Simulation summary

MACE-MPA-0 (machine-learned potential) gives YInAlN3 (P3m1) (under biaxial strain of -3% in the (0001) plane, other dimensions fixed) an energy relative to the unstrained cell of 30.21 meV/atom and a mean in-plane stress, positive in tension of -14.46 GPa.

vdW-DF2 gives ordered In0.5Ga1.5O3 (Cm) (-3% strain applied along the [100] axis) an energy relative to the unstrained cell of 3.998 meV/atom and a uniaxial stress, positive in tension of -3.309 GPa.

DFT (PBEsol) predicts that 4H-ZnSe (under biaxial strain of +2.4% in the (0001) plane) has an energy relative to the unstrained cell of 9.692 meV/atom and a mean in-plane stress, positive in tension of 2.938 GPa.

PET-OMAD-S (machine-learned potential) predicts that ordered CdS0.5Te0.5 (P3m1) (under biaxial strain of +1.5% in the (0001) plane, other dimensions fixed) has an energy relative to the unstrained cell of 4.201 meV/atom and a mean in-plane stress, positive in tension of 1.483 GPa.

PET-OMAD-S+D3(BJ) (machine-learned potential) gives CdI2-type MgI2 (P-3m1) ([1-100], [11-20] shear strain component = +3.38%) an energy relative to the unstrained cell of 2.057 meV/atom and a shear stress of 0.637 GPa.

DFT (PBE) predicts that ordered CdSe0.5Te0.5 (P3m1) (under biaxial strain of -1.5% in the (0001) plane) has an energy relative to the unstrained cell of 3.410 meV/atom and a mean in-plane stress, positive in tension of -1.105 GPa.

PET-OMAD-S (machine-learned potential) predicts that SnPtCo2O4 (C2/m) (under biaxial strain of -0.8% in the (001) plane) has an energy relative to the unstrained cell of 1.601 meV/atom and a mean in-plane stress, positive in tension of -2.984 GPa.

SevenNet-0 (machine-learned potential) predicts that Mo6PtAl (P-4m2) (+3% [100] uniaxial strain, lateral dimensions fixed) has an energy relative to the unstrained cell of 17.83 meV/atom and a uniaxial stress, positive in tension of 11.73 GPa.

DFT (PBEsol) gives BaCo2As2 (I4/mmm) (under biaxial strain of +4.5% in the (001) plane, other dimensions fixed) (remark: doubtful) an energy relative to the unstrained cell of 28.86 meV/atom.

DFT (PBE) predicts that InAlO3 (R32) (under biaxial strain of -2.25% in the (11-20) plane, other dimensions fixed) has an energy relative to the unstrained cell of 15.87 meV/atom and a mean in-plane stress, positive in tension of -10.46 GPa.

MACE-MPA-0+D3(BJ) (machine-learned potential) gives SiS2-type BeI2 (+1.6% strain applied along the [001] axis) an energy relative to the unstrained cell of 0.825 meV/atom and a uniaxial stress, positive in tension of 0.501 GPa.

MACE-MPA-0 (machine-learned potential) predicts that tetragonal SrRuO3 (I4/mcm) (under biaxial strain of -2.4% in the (001) plane) has an energy relative to the unstrained cell of 8.240 meV/atom and a mean in-plane stress, positive in tension of -4.557 GPa.

RPBE+D3 gives ordered Sn0.5Ge0.5C7 (P-4m2) (under biaxial strain of +1% in the (001) plane, other dimensions fixed) an energy relative to the unstrained cell of 3.148 meV/atom and a mean in-plane stress, positive in tension of 6.824 GPa.

PET-MAD-S 1.6 (machine-learned potential) gives LaB2 (P6/mmm) (under biaxial strain of +3% in the (11-20) plane, other dimensions fixed) an energy relative to the unstrained cell of 21.90 meV/atom and a mean in-plane stress, positive in tension of 7.451 GPa.

PET-OMAD-S (machine-learned potential) predicts that Ga5AlAs6 (P3m1) (under biaxial strain of +2.4% in the (0001) plane) has an energy relative to the unstrained cell of 11.30 meV/atom and a mean in-plane stress, positive in tension of 3.183 GPa.

DFT (PBEsol) predicts that LaFeO3 (Pnma) (+1.5% biaxial strain in the (010) plane) (remark: doubtful) has an energy relative to the unstrained cell of 4.880 meV/atom.

r2SCAN+SOC gives Pb3SnTi2O9 (Cm) (+1% strain applied along the [010] axis) an energy relative to the unstrained cell of 0.745 meV/atom and a uniaxial stress, positive in tension of 1.904 GPa.

SevenNet-l3i5 (machine-learned potential) gives ZrTa4C5 (R-3m) (under biaxial strain of -3% in the (0001) plane) an energy relative to the unstrained cell of 32.78 meV/atom and a mean in-plane stress, positive in tension of -15.61 GPa.

PET-MAD-S 1.6+D3(BJ) (machine-learned potential) gives GaSc4Al2N7 (I4mm) (under biaxial strain of +2.25% in the (110) plane, other dimensions fixed) an energy relative to the unstrained cell of 15.76 meV/atom and a mean in-plane stress, positive in tension of 10.30 GPa.

SevenNet-0 (machine-learned potential) gives R8 Si (R-3) (under biaxial strain of -0.5% in the (0001) plane) an energy relative to the unstrained cell of 0.145 meV/atom and a mean in-plane stress, positive in tension of -0.265 GPa.

PET-OMat-S (machine-learned potential) gives a sheet of WSeTe (+0.5% biaxial strain in its plane) an energy relative to the unstrained cell of 0.660 meV/atom and a mean in-plane stress, positive in tension of 0.615 N/m.

SevenNet-0 (machine-learned potential) gives Li2MgPb (P6_3/mmc) (under biaxial strain of +1.2% in the (10-10) plane) an energy relative to the unstrained cell of 0.896 meV/atom and a mean in-plane stress, positive in tension of 0.537 GPa.

DFT (PBEsol) predicts that Cd7ZnS8 (P3m1) (+1.6% biaxial strain in the (11-20) plane, other dimensions held) (remark: doubtful) has an energy relative to the unstrained cell of 4.766 meV/atom.

PET-OMat-S (machine-learned potential) predicts that Nb2O5 (Pmm2) (under biaxial strain of +1.6% in the (010) plane, other dimensions fixed) has an energy relative to the unstrained cell of 9.728 meV/atom and a mean in-plane stress, positive in tension of 7.080 GPa.